compound & symmetry & functional & remark & result \\
\hline
orthorhombic Eu₃HF₅ & Imm2 & hybrid DFT (HSE06) & - & HSE06 band gap 2.91 eV \\
tetragonal MnNi₆AlH & P4mm & DFT (r2SCAN) & the magnetic order is undecided & net magnetization 0.62 μB/atom \\
tetragonal Ba₄InNbO₈ & P4/nmm & hybrid DFT (HSE06) & - & theoretical E_g (direct) 4.16 eV \\
orthorhombic Na₂CaS₂ & Pbcn & r²SCAN+rVV10 & - & volume per atom 24.9 Å³/atom \\
WSeBr & F-43m & DFT (r2SCAN) & - & net magnetization 0.00 μB/atom \\
orthorhombic Pb₂O₃ & Pmn2₁ & r²SCAN+rVV10 & - & theoretical E_g (direct) 1.60 eV \\
tetragonal NaLa₂TaO₆ & I4/m & DFT (r2SCAN) & - & net magnetization 0.00 μB/atom \\
tetragonal CsAgCl₂ & P4/nmm & DFT (r2SCAN) & - & compression modulus 20 GPa \\
ReOCl3 & C2/m & r²SCAN+rVV10 & - & volume per atom 21.4 Å³/atom \\
tetragonal RaAg₂S₂ & I4/mmm & HSEsol & - & theoretical band gap 1.65 eV \\
HT-CuCN & - & r²SCAN, static, by perturbation theory & - & static powder SHG coefficient 6.35 pm/V; largest static nonlinear optical coefficient d for parallel polarisations 13.40 pm/V \\
triclinic Sr₂Hf₂Ta₂O₁₁ & P-1 & hybrid DFT (HSE06) & - & volume per atom 12.7 Å³/atom \\